Simulation summary

interstitial N impurity at the asymmetric Σ75 grain boundary (3 4̄ 0)/(2 1̄1 10) of bcc Mo, misorientation angle 52.2°, site ranked 76 of 147 from the most stable by a learned potential, 0.67 solute atoms per nm² by DFT-PBEsol (remark: not checked against measurements) → segregation energy vs. lowest-energy bulk site in Mo (E_seg < 0: bound) -0.93 eV